Computed values

Compound & Space group & Theory & Result \\
\hline
Na4Sc3VSe8 & R-3m & r2SCAN meta-GGA & absolute value of eQV_zz/h at the vanadium nucleus 8.84 MHz; highest V NQR frequency 1.88 MHz \\
Pd8P2S & C2/m & r2SCAN meta-GGA & bare plasma frequency ω$_{pl}$ 3.55 eV; rms Fermi velocity ⟨v_F²⟩^(1/2) 3.71 ×10⁵ m/s; ρ·λ 16.1 ×10⁻¹⁶ Ω m²; minimum plasma energy ħω_p 2.67 eV; ħω_p (max) 3.99 eV; product of resistivity and electron mean free path along the most favourable axis 13.3 ×10⁻¹⁶ Ω m² \\
ZrCu2 & I4/mmm & r2SCAN meta-GGA & heat of formation -0.11 eV per atom \\
intermetallic YCu$_3$Ga$_4$ & P4/mmm & r2SCAN meta-GGA & unscreened plasma energy of the conduction electrons 6.68 eV; lowest bare plasma energy over all polarisations 4.72 eV; ħω of the lowest plasmon 14.04 eV; localized surface plasmon resonance quality factor −ε$_1$/ε$_2$ at 633 nm 0.34; opaque-surface solar absorptance α$_{sol}$ 30 %; luminous transmittance of a 10 nm thick film 24 % \\
C$_9$H$_{12}$BNO$_4$ & P2$_1$ & r2SCAN+rVV10 & cell volume per atom 8.1 A^3/atom \\
HfV2Ru5B2 & P4/mbm & r2SCAN meta-GGA & hafnium 5d occupation number per atom 3.0; band center ε_5d − E$_F$ of occupied Hf states -2.88 eV; vanadium 3d occupation number per atom 3.7; band center ε_3d − E$_F$ of occupied V states -1.81 eV; ruthenium 4d occupation number per atom 7.3; band center ε_4d − E$_F$ of occupied Ru states -2.87 eV \\
intermetallic CaMg$_8$Zn$_4$ & I4/mmm & r2SCAN meta-GGA & Ca 3d PDOS at E$_F$ (states/eV/Ca atom) 0.70; Zn 3d PDOS at E$_F$ (states/eV/Zn atom) 0.005 \\
lanthanum cobalt fluoride (LaCoF$_5$) & C2/c & r2SCAN+U shifted to the HSE06 gap & n$_b$(589 nm) 1.49; c-axis refractive index at 589 nm 1.49; refractive index along a* (λ = 589 nm) 1.52 \\